{"formula": "Ca4Al6O13", "sg": "I-43m", "xc": "PBE", "remark": "doubtful", "hole mass (harmonic mean over directions) [m_e]": 7.180}
{"formula": "CuBO2", "sg": "P21/c", "xc": "r2SCAN", "hole mass (harmonic mean over directions) [m_e]": 2.587}
{"formula": "Mn₂GaAlGe₂", "sg": "P4mm", "case": "-0.8% biaxial strain in the (110) plane", "xc": "PBE", "remark": "doubtful: it includes the strain energy of another functional's geometry", "energy relative to the unstrained cell [meV/atom]": 8.624}
{"formula": "Pb₂CoVO₆", "sg": "C2/m", "xc": "PBE+U", "volume [Å³/atom]": 12.2}
{"formula": "Mn₅FeSn₂", "sg": "Amm2", "case": "-1.2% biaxial strain in the (010) plane", "xc": "PET-OMat-S (machine-learned potential)", "volume [Å³/atom]": 13.7}
{"formula": "wurtzite CdSe", "sg": "P6₃mc", "xc": "LDA", "hole mass (harmonic mean over directions) [m_e]": 0.131, "measured": "hole mass 0.6 m_e"}
{"formula": "Zn₂Cd₃Sn₃O₈", "sg": "P4mm", "xc": "vdW-DF-cx", "volume [Å³/atom]": 15.3}
{"formula": "Ru₆GeSi₂", "sg": "P6̄2m", "case": "on the lattice of Pt6GeSi2", "xc": "PBE", "net moment [μB/atom]": 0.23}
{"formula": "M-type LuTaO₄", "sg": "C2/c", "xc": "HSE06@PBE", "theoretical band gap [eV]": 5.95}
{"formula": "AuCu₂In", "sg": "F4̄3m", "xc": "SevenNet-l3i5 (machine-learned potential)", "volume [Å³/atom]": 16.1}
{"formula": "GeS₂", "sg": "Ibam", "case": "on the lattice of SiS2", "xc": "PBEsol0", "theoretical smallest direct gap [eV]": 3.705}
{"formula": "Bi4Sb2Se9", "case": "sheet", "xc": "PBEsol", "electron affinity [eV]": 5.06}